{"formula": "TaNbCo6", "sg": "Fm-3m", "xc": "r2SCAN", "G-modulus [GPa]": 88, "Young modulus [GPa]": 236}
{"formula": "TlY2Te4", "sg": "R-3m, No. 166", "xc": "vdW-DF-cx", "V/N [Å3/atom]": 33.2}
{"formula": "chromium(III) tantalate", "sg": "Cmmm, No. 65", "xc": "r2SCAN+U", "lowest Γ-point optical vibrational wavenumber [cm^-1]": 70}
{"formula": "W6ReIr", "sg": "Pm-3, No. 200", "xc": "time-dependent r2SCAN", "main peak position of the TDDFT energy-loss function [eV]": 26.5}
{"formula": "AlH2SBr3", "sg": "Pmn2_1, No. 31", "xc": "r2SCAN+rVV10", "density [g cm⁻³]": 2.95, "cohesive energy of the solid [eV atom⁻¹]": 3.09, "observed": "AlH2SBr3 (P-3m1): density 2.81 g/cm³ (X-ray density)"}
{"formula": "Li3AgPb2Te4", "sg": "P3m1", "xc": "r2SCAN+rVV10", "formation enthalpy [eV atom⁻¹]": -0.72}
{"formula": "magnesium polonide", "sg": "P6_3/mmc, No. 194", "case": "temperature: 300", "xc": "Boltzmann equation in r2SCAN+rVV10", "lattice thermal conductivity (κxx + κyy + κzz)/3 at room temperature (r2SCAN, BTE) [W/(m·K)]": 1.59, "smallest principal value of the lattice thermal conductivity tensor at room temperature from the Boltzmann transport equation with r²SCAN [W/(m·K)]": 1.49, "lattice thermal conductivity anisotropy ratio κ_max/κ_min at room temperature (BTE, r2SCAN)": 1.20, "average phonon broadening relative to mode frequency at room temperature from the BTE with the r2SCAN functional [%]": 7.74, "off-diagonal fraction κOD/κL at room temperature (BTE, r2SCAN) [%]": 10.98}
{"formula": "Hg2CdZnTe4", "sg": "P-42m", "xc": "r2SCAN+rVV10", "formation enthalpy [eV atom⁻¹]": -0.33}
{"formula": "LiAlTiO4", "sg": "Imma, No. 74", "xc": "r2SCANh", "net magnetic moment μ [μ_B/atom]": 0.00}
{"formula": "RaTaNbSe4", "sg": "Pbcm", "case": "temperature: 600, bands: hse06, carriers: holes, doping: 19", "xc": "strained cells' stresses (r2SCAN)", "P-wave modulus (AMSET input) [GPa]": 109}
{"formula": "Ge4MoO11(100) surface", "sg": "P-1, No. 2", "xc": "r2SCAN", "surface energy γ [J/m2]": 0.43}
{"formula": "chalcopyrite MgSnSb2", "case": "temperature: 600, bands: hse06, carriers: holes, doping: 19", "xc": "r2SCAN's bands fitted to HSE06's (with spin-orbit coupling)", "bandgap of the input band structure (HSE06 with SOC) [eV]": 0.85}